First-principles data

With hybrid DFT (HSE06), we obtain for AgInSn3 (space group C2/m) a density of electronic states g(E) within roughly 0.2 eV on either side of the Fermi level of 0.409 states/eV per atom. Calculations on the (100) surface plane of orthorhombic CaMgGe (space group No. 62) (14.8 Å film) with DFT (r2SCAN) yield a VBM depth below vacuum of 2.09 eV. With DFT-PBEsol, we obtain for orthorhombic K2NaI3 (space group No. 71) a V/N of 39.4 Å³ per atom. With vdW-DF-cx, we obtain for a (0001) film of Ba (about 14 Å thick) a work function φ of 0.61 eV.